Computed values

[DFT-LDA] 4-layer stack of H-MoTe2 in AbA BcB CaC AbA stacking, sites labeled bottom to top, uppercase for anions, carriers induced equally by top and bottom gates, Fermi-Dirac occupations at 300 K, frozen geometry, potential in the vacuum above minus that below, each extrapolated to midway between the highest and lowest atoms (remark: the same calculation in r2SCAN+rVV10 missed its lab check): electrostatic potential step at p = 3×10¹³ cm⁻² = -68.0 mV, electrostatic potential step at p = 1×10¹³ cm⁻² = -132.4 mV, electrostatic potential step at p = 0.3×10¹³ cm⁻² = -182.4 mV, electrostatic potential difference across the undoped stack = -209.1 mV, potential step ΔV at 0.3×10¹³ cm⁻² electron doping = -191.1 mV, potential step ΔV at 1×10¹³ cm⁻² electron doping = -153.6 mV
[CCSD(T)//ωB97X-D3(BJ)] gas-phase dissociative ionization e⁻ + nPrSH → nPr + SH⁺ + 2 e⁻, parent molecule: 1-propanethiol (remark: not checked against measurements): Eth (thermochemical, 0 K) = 13.47 eV